DFT results

When the reaction 2 N (adatoms) → N2(g) (desorption of a group V dimer) at two adatoms in neighbouring hollows (bare N and bare N) on clean Al0.25Ga0.75N(0001) with N adatoms (not counting the cost of moving one adatom there from the 2×2 pattern, 1.04 nm² cell) is calculated with r2SCAN+rVV10 (remark: its electronic state is in doubt; one random arrangement of the alloy), the ZPE correction to the barrier is -0.08 eV. We ran r2SCAN+rVV10 on the reaction SiH2(NHtBu)2 → SiH2(NHtBu)* + NHtBu* (dissociative adsorption) on bare α-Al2O3(0001) (simulation cell of area 1.37 nm²) and found that its ΔE_ZPE for the forward barrier from the adsorbed state is -0.06 eV and its ΔZPE‡ relative to the separated reactants is 0.05 eV. We ran r2SCAN+rVV10 on the reaction N-TaCl4* + N2H4 → N-TaCl3(NHNH2)* + HCl (co-reactant's ligand exchange; following N-H* + TaCl5 → N-TaCl4* + HCl; the grafted Ta is bonded to one N of the surface; one surface proton has also moved) on β-Si3N4(0001) terminated with 6.0 NH2 and 6.0 NH groups per nm² (simulation cell of area 1.50 nm²) (remark: other bonds change too) and found that its ΔE_ZPE for the forward barrier from the adsorbed state is -0.01 eV, its ΔZPE‡ relative to the separated reactants is 0.08 eV and its zero-point energy correction to the reaction energy (separated reactants to separated products) is -0.09 eV. We ran r2SCAN+rVV10 on the ligand transfer F* + AlCl3 → Cl* + AlFCl2, which hands Cl to a top Hf atom (originally bonded to 6 F) on (100)-oriented HfF4 surface (cell area 1.52 nm²) and found that its zero-point vibrational energy correction to the barrier from the adsorbed state is 0.00 eV, its ZPE(TS) − ZPE(separated reactants) is 0.04 eV, its zero-point vibrational energy correction to the adsorption energy before reaction is 0.04 eV and its zero-point energy correction to the reaction energy, from separated reactants to separated products is 0.00 eV. When the ligand transfer F* + Ga(CH3)3 → CH3* + GaF(CH3)2, which hands CH3 to a top Zr atom (originally bonded to 5 F and 3 O) on fluorinated (-111) facet of m-ZrO2 carrying 18.0 F per square nanometre (cell area 1.33 nm²) is calculated with r2SCAN+rVV10 (remark: the starting site has a lower form; the surface is metastable, as it has a lower form), the zero-point vibrational energy correction to the barrier from the adsorbed state is 0.03 eV, the ZPE(TS) − ZPE(separated reactants) is 0.07 eV, the zero-point vibrational energy correction to the adsorption energy before reaction is 0.04 eV and the zero-point energy correction to the reaction energy, from separated reactants to separated products is 0.00 eV. We ran r2SCAN+rVV10 on the etch step (*Si)2(*SiH)SiH + Br(g) → (*Si)2(*SiH)Si• + HBr(g) (Br• taking H) on Si(100)-(2×1), with one H on each dimer atom (1.18 nm² cell) (remark: the saddle may be that of another motion) and found that its zero-point correction to the activation barrier (from the start of the path) is 0.01 eV. When the reaction AsHC(CH3)3* → AsH* + H* + CH2C(CH3)2(g) (β-hydride elimination; the group's β H atom goes to a surface Ge atom that is two bonds from its site) at the two atoms of one dimer (Ge-AsHC(CH3)3 and Ge-H) on otherwise clean Ge(001)-2×1 (2.56 nm² cell) is calculated with r2SCAN+rVV10, the ZPE correction to the barrier is -0.18 eV and the zero-point vibrational energy (ZPVE) correction to the reaction energy for forming the separated products is -0.19 eV. When the ligand transfer Cl* + HBr → Br* + HCl, which hands Br to a top Hf atom (originally bonded to 4 O and 3 Cl) on chlorinated monoclinic HfO2(-111), with 9.2 Cl per nm² (1.31 nm² cell) is calculated with r2SCAN+rVV10 (remark: includes the strain of a crowded layer), the zero-point vibrational energy correction to the barrier from the adsorbed state is -0.01 eV, the ZPE(TS) − ZPE(separated reactants) is 0.02 eV and the zero-point vibrational energy correction to the adsorption energy before reaction is 0.03 eV. We ran r2SCAN+rVV10 on the reaction O-Fe(iPr-amd)* + HCOOH → O-Fe(O2CH)* + HiPr-amd (co-reactant's ligand exchange; following O-H* + Fe(iPr-amd)2 → O-Fe(iPr-amd)* + HiPr-amd; the grafted Fe is bonded to one O and one OH of the surface; iPr-amd = N,N'-diisopropylacetamidinato) on hydroxylated α-cristobalite SiO2(101) with 4.9 single silanols per nm² (surface supercell of 1.63 nm²) and found that its zero-point correction to Ea from the adsorbed state is -0.01 eV, its zero-point correction to ETS, with the separated reactants as the zero of energy is 0.00 eV, its ΔE_ZPE of adsorption, prior to reaction is 0.01 eV and its zero-point energy correction to the reaction energy from the separated reactants to the separated products is 0.04 eV. We ran r2SCAN+rVV10 on the reaction N-AlMe(OiPr)* + NH2 → N-Al(NH2)(OiPr)* + Me (ligand's substitution by a radical; following N-H* + AlMe2(OiPr) → N-AlMe(OiPr)* + CH4; the grafted Al is bonded to one N and one NH2 of the surface) on NH2/H-terminated AlN(10-10), with one NH2 per surface Al and one H per surface N (surface supercell of 0.93 nm²) and found that its zero-point correction to Ea from the adsorbed state is 0.03 eV, its zero-point correction to ETS, with the separated reactants as the zero of energy is 0.12 eV, its ΔE_ZPE of adsorption, prior to reaction is 0.09 eV and its zero-point energy correction to the reaction energy from the separated reactants to the separated products is 0.03 eV. We ran r2SCAN+rVV10 on the reaction SiH4(g) + H* → SiH3* + H2(g) (exchange with a surface group; the molecule's Si atom gives one of its own H atoms to the leaving group, and takes the surface's) at a surface Si atom on H-covered 3C-SiC(001)-2×1 (1.52 nm² cell) and found that its zero-point correction to Ea from the adsorbed state is -0.12 eV, its zero-point correction to ETS, with the separated reactants as the zero of energy is -0.09 eV, its ΔE_ZPE of adsorption, prior to reaction is 0.04 eV and its zero-point energy correction to the reaction energy from the separated reactants to the separated products is -0.11 eV. We ran r2SCAN+rVV10 on the reaction O-H* + O-SnBr3* → (O)2SnBr2* + HBr (later ligand exchange; following O-H* + SnBr4 → O-SnBr3* + HBr; the grafted Sn is bonded to one O and one OH of the surface) on hydroxylated rutile SnO2(110), with 4.7 terminal OH and 4.7 bridging OH per nm² (1.29 nm² cell) (remark: sensitive to the slab's thickness) and found that its ZPE correction to the barrier is -0.12 eV and its zero-point vibrational energy (ZPVE) correction to the reaction energy for forming the separated products is -0.14 eV. When the reaction Si2H6(g) → Si2H5* + H* (dissociative adsorption; Si2H5 goes to the Ge atom and H to the Si atom) at the two atoms of one dimer (bare Si and bare Ge) on clean 2×1 surface of pseudomorphic Si0.5Ge0.5(001) with the Si in-plane lattice parameter (in-plane strain −2.0%) (surface supercell of 2.36 nm²) is calculated with r2SCAN+rVV10 (remark: one random arrangement of the alloy), the zero-point correction to Ea from the adsorbed state is 0.00 eV, the zero-point correction to ETS, with the separated reactants as the zero of energy is -0.01 eV, the ΔE_ZPE of adsorption, prior to reaction is -0.01 eV and the ZPE correction to the reaction energy, separated reactants → product is 0.03 eV. When the reaction WF5* → WF4* + F* (further dissociation; following WF6 → WF5* + F*; the grafted W is bonded to four Al of the surface) on pristine Al(111) surface (surface supercell of 1.10 nm²) is calculated with r2SCAN+rVV10 (remark: the starting surface has a lower form), the ZPE correction to Ea (initial state of the path as reference) is -0.02 eV. We ran r2SCAN+rVV10 on the reaction Ga(C2H5)2* → GaC2H5* + H* + C2H4(g) (β-hydride elimination; the group's β H atom goes to a surface Al atom that is three or more bonds from its site) at two bonded surface atoms (Al-H and As-Ga(C2H5)2) on otherwise clean AlAs(110) surface (surface supercell of 1.36 nm²) and found that its ZPE correction to the barrier is -0.16 eV and its zero-point vibrational energy (ZPVE) correction to the reaction energy for forming the separated products is -0.19 eV. When the reaction O-TiI3* + H2O → O-TiI2(OH)* + HI (co-reactant's ligand exchange; following O-H* + TiI4 → O-TiI3* + HI; the grafted Ti is bonded to one O and one OH of the surface) on anatase TiO2(001) with a terminal hydroxyl coverage of 4.7 OH/nm² (surface supercell of 1.28 nm²) is calculated with r2SCAN+rVV10 (remark: the saddle covers only part of the step), the zero-point correction to Ea from the adsorbed state is -0.03 eV and the zero-point correction to ETS, with the separated reactants as the zero of energy is 0.08 eV. When the etch step (*Cl)2(*O)2(*OH)InCl → the surface without it + InCl3(g) (InCl3 leaving; once the site has reacted with 3 HCl) on clean bixbyite-type In2O3(111) (in-plane cell area of 1.78 nm²) is calculated with r2SCAN+rVV10 (remark: it's only for a move to another site; other bonds change too; the saddle covers only part of the step; the saddle may be that of another motion), the zero-point correction to the activation barrier (from an intermediate) is -0.01 eV. We ran r2SCAN+rVV10 on the reaction GeH4(g) → GeH3* + H* (dissociative adsorption; GeH3 goes to the In atom and H to the P atom) at the two atoms of one dimer (bare In and bare P) on clean InP(001)-2×4 with mixed dimers (2.77 nm² cell) and found that its ΔE_ZPE for the forward barrier from the adsorbed state is -0.10 eV, its ΔZPE‡ relative to the separated reactants is -0.09 eV, its ΔE_ZPE for reactant adsorption before reaction is 0.01 eV and its ZPE correction to the reaction energy, separated reactants to product is 0.02 eV. When the reaction O-H* + SiH2Cl2 → O-SiH2Cl* + HCl (first ligand exchange) on hydroxylated β-Ga2O3(010) bearing 5.8 terminal and 5.8 bridging OH groups per nm² (simulation cell of area 1.37 nm²) is calculated with r2SCAN+rVV10 (remark: other bonds change too), the zero-point correction to the activation barrier (from an intermediate) is -0.16 eV, the ΔZPE‡ relative to the separated reactants is 0.03 eV and the zero-point energy correction to the reaction energy (separated reactants to separated products) is -0.11 eV. When the reaction O-H* + SiCl4 → O-SiCl3* + HCl (first ligand exchange) on hydroxylated wurtzite ZnO(10-10), with 3.0 terminal OH, 3.0 bridging OH and 3.0 H2O per nm² (1.34 nm² cell) is calculated with r2SCAN+rVV10 (remark: the saddle covers only part of the step), the ZPE correction to the activation barrier, measured from an intermediate is -0.12 eV and the zero-point correction to ETS, with the separated reactants as the zero of energy is -0.09 eV. When the reaction O-H* + O-GaEt2* → (O)2GaEt* + C2H6 (later ligand exchange; following O-H* + GaEt3 → O-GaEt2* + C2H6; the grafted Ga is bonded to two O of the surface) on amorphous InGaZnO4 surface with an OH density of 6.9 nm⁻² (surface supercell of 1.16 nm²) is calculated with r2SCAN+rVV10 (remark: one patch of a glass that a learned potential made), the ZPE correction to the barrier is -0.08 eV and the zero-point vibrational energy (ZPVE) correction to the reaction energy for forming the separated products is 0.00 eV. We ran r2SCAN+rVV10 on the ligand transfer F* + SiCl2(CH3)2 → Cl* + SiFCl(CH3)2, which hands Cl to a top Zr atom (originally bonded to 6 F) on glassy ZrF4 (cell area 1.39 nm²) (remark: one site of one small amorphous model) and found that its zero-point vibrational energy correction to the barrier from the adsorbed state is -0.01 eV, its ZPE(TS) − ZPE(separated reactants) is 0.03 eV, its zero-point vibrational energy correction to the adsorption energy before reaction is 0.04 eV and its zero-point energy correction to the reaction energy, from separated reactants to separated products is 0.01 eV. We ran r2SCAN+rVV10 on the reaction Si2H6(g) + Cl* → SiH3* + SiH3Cl(g) (exchange with a surface group; the two bonds swap partners) at a surface Sn atom next to Ge on Ge(001)-(2×1)-Cl surface (surface supercell of 2.56 nm²) and found that its zero-point correction to Ea from the adsorbed state is -0.06 eV, its zero-point correction to ETS, with the separated reactants as the zero of energy is 0.00 eV, its ΔE_ZPE of adsorption, prior to reaction is 0.06 eV and its zero-point energy correction to the reaction energy from the separated reactants to the separated products is 0.04 eV. We ran r2SCAN+rVV10 on the ligand transfer F* + B(NMe2)3 → NMe2* + BF(NMe2)2, which hands NMe2 to a top La atom (originally bonded to 9 F) on (0001)-oriented LaF3 surface (cell area 1.33 nm²) (remark: other bonds change too) and found that its zero-point vibrational energy correction to the barrier from the adsorbed state is -0.05 eV, its ZPE(TS) − ZPE(separated reactants) is -0.04 eV and its zero-point energy correction to the reaction energy, from separated reactants to separated products is -0.03 eV.